DFT results

Au [Im-3m] | HSE06 hybrid DFT (remark: doubtful: it includes the strain energy of another functional's geometry) | energy relative to the face-centred cubic (fcc) structure: 28.18 meV/atom
Pb [Im-3m] | RPA@r2SCAN (remark: doubtful: it includes the strain energy of another functional's geometry) | energy relative to the face-centred cubic (fcc) structure: 58.12 meV/atom